Calculated properties

Compound & Space group & Theory & Result \\
\hline
Nb$_5$In & P4/mmm & r²SCAN & crystal density 8.62 g cm⁻³; E$_{hull}$ (compound itself excluded from the hull) 15 meV per atom; cohesive energy 5.78 eV per atom; density of states at the Fermi level 0.74 per eV per atom \\
Ni$_7$Si & Fm$\bar{3}$m & r²SCAN & √⟨v_F²⟩ 2.73 10⁵ m/s; ħω_p,a 4.07 eV; plasma frequency along the b axis 4.07 eV; plasma frequency along the c axis 4.07 eV \\
Na3Li4SrAg2Mg2Te8 & C2 & r²SCAN & ΔE$_f$ -1.0 eV per atom \\
LuCuSeS & P3m1 & GGA-PBEsol & V/N 20 Å³/atom \\
Na2InGaTe4 & I-42m & HSE & computed electronic band gap 1.1 eV \\
Sr$_3$MgCdAs$_2$Se$_2$ & P6$_3$mc & r2SCAN+rVV10 & computed minimum direct band gap 1.62 eV \\
BaB$_4$N$_5$H & Pnma & GGA-PBEsol & net spin moment 0.0 μ_B/atom \\
Ti$_3$Si$_2$N$_6$ & R$\bar{3}$m & r²SCAN & B$_0$ 119 GPa \\